First-principles data

crystal & space group & case & theory & remark & specific surface energy [J/m2] \\
\hline
Zn$_5$CuAg$_4$ & P4/mmm, #123 & (110) face, 6.3 Å thin film & r²SCAN+SOC & doubtful: it includes the strain energy of another functional's geometry & 1.11 \\
Ag$_2$RhSr$_4$ & C2/m, #12 & (110) face, 8.8 Å thin film & SOGGA & doubtful: it includes the strain energy of another functional's geometry & 0.64 \\
Pd$_4$PtMg & Cmmm, #65 & (010) face, 11.6 Å thin film & r²SCAN+SOC & doubtful: it includes the strain energy of another functional's geometry & 1.67 \\
CaAl2Se4 & I422 & (100) surface, 11.2 Å film & PET-MAD-S 1.6 (machine-learned potential) & - & 0.19 \\
AlZn$_2$AgSe$_4$ & I-42m, #121 & (100) face, 11.5 Å thin film & r²SCAN+SOC & doubtful: it includes the strain energy of another functional's geometry & 0.65 \\
Zn$_5$Cu$_4$Rh & P4/mmm, #123 & (110) face, 6.3 Å thin film & BEEF-vdW & doubtful: it includes the strain energy of another functional's geometry & 1.10 \\
Zn$_2$Cu$_7$ & P-62m, #189 & (10-10) face, 12.0 Å thin film & r2SCAN meta-GGA & - & 1.44 \\
Nb5Mo3 & P4/mmm & (110) surface, 6.8 Å film & r2SCAN meta-GGA & - & 2.65 \\
CeCs$_2$I$_6$ & Fm-3m, #225 & (111) face, 20.3 Å thin film & HSE06 hybrid DFT & doubtful: it includes the strain energy of another functional's geometry & 0.03 \\
Fe$_2$GeO$_5$ & Cmcm, #63 & (001) face, 14.2 Å thin film & rigid-ion Morse (force field) & - & 2.31 \\
WGe$_2$ & I4/mmm, #139 & (101) face, 6.1 Å thin film & PET-OMAD-S (machine-learned potential) & - & 1.76 \\
Pt4Sn & I4/m & (100) surface, 9.4 Å film & PET-OMat-S (machine-learned potential) & - & 1.27 \\
NiPdCo$_3$ & R3m, #160 & (11-20) face, 7.6 Å thin film & PET-OMat-S (machine-learned potential) & - & 1.99 \\
ZrS$_2$ & Fd-3m, #227 & (001) face, 12.9 Å thin film & GGA-PBEsol & - & 0.57 \\
(010) Ga₂SSeTe surface & Cm, monoclinic & d_slab = 9.7 Å & DFT-LDA & doubtful: it includes the strain energy of another functional's geometry & 0.42 \\
YMg$_5$Ba$_4$ & P4/mmm, #123 & (110) face, 8.7 Å thin film & HSE06 hybrid DFT & doubtful: it includes the strain energy of another functional's geometry & 0.49 \\